Within rev-vdW-DF2, the band of the Si-O stretch of OH bonded to Si (mixed with the motion of the slab's own bonds; 3 modes per cell) at the reacting site before the step O-HfBr3* + H2O → O-HfBr2(OH)* + HBr (earlier: HfBr4 binds at O-H and loses Br as HBr) on OH-terminated α-cristobalite SiO₂(101) with 4.9 single Si-OH groups per nm² (supercell cross-section 1.6 nm²) is found to have a bond length averaged over the stretching bonds of 1.637 Å.
The band of the C-C stretch of CH bonded to two C and two Ru (mixed with the Ru-C stretch of C bonded to two C and four Ru; bend of CH bonded to two C and two Ru; the lower in wavenumber of 2 such; one mode per cell) at the reacting site after the step RuCp2 → C10H9Ru* + H* (RuCp2 dissociates at a C-H bond of a ring) on bare ruthenium (0001) substrate (supercell cross-section 1.0 nm²) was studied in rev-vdW-DF2 (remark: the product may have lower forms), where its bond length averaged over the stretching bonds equals 1.506 Å.
The band of the antisymmetric Si-C stretch of CH3 bonded to Si (mixed with the rock of CH3 bonded to Si; the lower in wavenumber of 2 such; one mode per cell) at the reacting site after the step N-H* + SiMe3(NMe2) → N-SiMe2(NMe2)* + CH4 on β-Si₃N₄(0001) with 6.0 NH₂/nm² and 6.0 NH/nm² (supercell cross-section 1.5 nm²) was studied in DFT (PBEsol) (remark: the product may have lower forms), where its bond length averaged over the stretching bonds equals 1.877 Å.
The band of the Al-O stretch of OH bonded to Al and In (2 modes per cell) at the reacting site before the step O-H* + O-AlMe2* → (O)2AlMe* + CH4 (earlier: AlMe3 monomer binds at O-H and loses Me as CH4) on amorphous InGaZnO₄ slab bearing 6.9 OH per square nanometer of surface (supercell cross-section 1.2 nm²) was studied in r2SCAN+rVV10 (remark: one small patch, and a learned potential made the glass), where its bond length averaged over the stretching bonds equals 1.857 Å.